| Crystal | Space group | Case | Functional | Remark | Log10 of the solubility in H atoms per host atom (100 °C) | Log10 of the solubility in H atoms per host atom (400 °C) | Log10 of the solubility in H atoms per host atom (800 °C) |
|---|---|---|---|---|---|---|---|
| molybdenum disilicide (MoSi2) | I4/mmm, #139 | H_i, under 1 bar of H2, if no compound forms | r²SCAN+rVV10 on rescaled r²SCAN geometries | not checked against measurements | -20.0 | -12.6 | -9.2 |